Simulation summary

Crystal  Space group  Case  Theory  Remark  Result  experiment
HfSnPtSe6  R3  +1.2% biaxial strain in the (0001) plane  HSEsol  -  computed smallest direct gap 1.646 eV  -
alpha-rhombohedral elemental boron  -  +0.75% uniaxial strain along [11-20]  r2SCAN  -  ε(0) 9.2  unstrained B (phase not stated): static permittivity 13 (at 0.5 MHz)
FrScO2  I-42d  -  r2SCAN  -  elastic stiffness constant C13 41.08 GPa; elastic stiffness constant C33 59.03 GPa; elastic stiffness constant C44 10.82 GPa; Hill-averaged Poisson ratio 0.365; longitudinal wave velocity of the polycrystalline aggregate 3.499 km s⁻¹; shear sound speed (polycrystalline) 1.614 km s⁻¹  -
rhombohedral ordered Mg0.2Cd0.8S  No. 160  -1.2% biaxial strain in the (11-20) plane  PBEsol  without LO-TO splitting  highest Γ-point phonon frequency 370 cm⁻¹  -
trigonal HgCd3S2Te2  No. 156  -  HSE12s  -  computed energy band gap 0.58 eV  -
monoclinic Al5N2AsSb2  No. 8  -  PBEsol  -  bulk modulus B 83 GPa  -
monoclinic InGaSSe2  No. 9  -  r²SCAN+D3(BJ)  -  lowest Γ-point phonon frequency excluding acoustic modes (imaginary reported as negative) 50.59 cm⁻¹; mean high-frequency relative permittivity 6.460; directionally averaged long-wavelength refractive index 2.542  -
Sc5Nb2O12  C2/m  -1% biaxial strain in the (100) plane  PET-MAD-S 1.6 (machine-learned potential)  -  volume 11.5 Å³/atom  -
monoclinic W7Ag  No. 12  -  r2SCAN  -  volume 16.0 Å³/atom  -
Pd2AuZn3  P4/mmm  -  vdW-DF3-opt1  -  volume 14.4 Å³/atom  -
cubic Mo2Rh  No. 227  -  HISS  -  electronic DOS in a window of about ±0.2 eV centered on the Fermi energy 0.400 states/eV per atom  -
ZnSeF  C2  -  r2SCAN  -  mean high-frequency relative permittivity 3.933; directionally averaged long-wavelength refractive index 1.983  -
AlInO2Cl2  Pmm2  -  HSE06+D3  -  a-axis length 3.310 Å; b lattice parameter 3.819 Å; length of lattice vector c 8.269 Å; ρ_calc 3.887 g/cm^3; average nearest-neighbour interatomic distance 2.132 Å  -
tetragonal Mg2CdZnS4  No. 111  -  PBEsol  -  volume 22.2 Å³/atom  -
trigonal SrLuZn2Si2  No. 164  -  PBEsol  without LO-TO splitting  highest Γ-point phonon frequency 345 cm⁻¹  -
scheelite SrWO4  I41/a  -1.5% uniaxial strain along [110]  PBEsol  -  volume 14.3 Å³/atom  -
CoV  Pm-3m  -  PBEsol  -  volume 11.7 Å³/atom  -
trigonal Sn2GeSe3  No. 156  -  MACE-MPA-0 (machine-learned potential)  doubtful  lowest Γ-point phonon frequency excluding acoustic modes (imaginary reported as negative) 25.45 cm⁻¹  -
rhombohedral Fe7Pd  No. 166  -  HSE06  -  ΔHf -0.09 eV per atom  -
TaTi2Co9  P-3m1  -  PBEsol  doubtful: the cell and its end members may not have kept one structure  mixing enthalpy with respect to Pm-3m TiCo3 and Pm-3m TaCo3 -1.197 meV/atom  -
tetragonal TaNb2Au3  No. 123  on the lattice of TaNb2Rh3  PBEsol  -  average nearest-neighbour interatomic distance 2.768 Å; mean distance between the gold site and the 12 closest atoms 2.791 Å  -
GaAl4P5  I-4  -  PBEsol  -  elastic stiffness constant C13 65.25 GPa; elastic stiffness constant C33 129.2 GPa; elastic stiffness constant C44 60.69 GPa; Hill-averaged Poisson ratio 0.271; Vickers hardness predicted by an empirical model 7.084 GPa; longitudinal wave velocity of the polycrystalline aggregate 7.422 km s⁻¹  -
tetragonal Fe2RuCd3  No. 123  -  PBEsol  -  computed energy band gap 0.00 eV  -
trigonal K2ZnSnBi2  No. 156  -  r2SCAN  without LO-TO splitting  highest Γ-point phonon frequency 174 cm⁻¹  -
chalcopyrite CdSiAs2  I-42d  -  HSE06  -  lowest Γ-point phonon frequency excluding acoustic modes (imaginary reported as negative) 52.63 cm⁻¹  -
hexagonal LaIrAl  No. 189  -  SevenNet-0 (machine-learned potential)  -  bulk modulus B 107 GPa  -
monoclinic Y6P3TeSe2  No. 12  on the lattice of Sc6P3TeSe2  r2SCAN  without LO-TO splitting  highest Γ-point phonon frequency 406 cm⁻¹  -
monoclinic MgAu2Al  No. 8  -  HISS+SOC  -  computed energy band gap 0.00 eV  -
cubic MgZrFe4  No. 216  -  SCAN  doubtful: it includes the strain energy of another functional's geometry  ΔHf -0.10 eV per atom  -
monoclinic W2S3O3  No. 12  -  r²SCAN+rVV10  -  volume 20.4 Å³/atom  -
Mg2PtO4  Imma  -  LDA  doubtful: it includes the strain energy of another functional's geometry  ΔHf -2.13 eV per atom  -
As2S2Te  R3m  -  LDA  -  volume 21.4 Å³/atom  -